Computed values

Nb-In compound Nb$_{5}$In (#123), (1 1 0) surface, film thickness 7.2 Å
functional: DFT-HSE06
remark: doubtful: it includes the strain energy of another functional's geometry
surface energy: 2.21 J/m^2